crystal; case; theory; remark; r(Co···F) of the scissile bond in the transition structure [angstrom]; abs(ν_imag) at the TS, rigid slab [cm⁻¹]; net Bader charge of the adsorbate at the transition state [e]; ΔZPE‡ (forward) [eV]
CoH(PF3)4* → CoH(PF3)3* + PF3* over CoSi(100) terminated by Co and Si, PF3 precoverage 2.6 nm⁻²; supercell area of 1.56 nm²; rev-vdW-DF2; an earlier saddle may be higher; 3.23; 49; -0.81; -0.10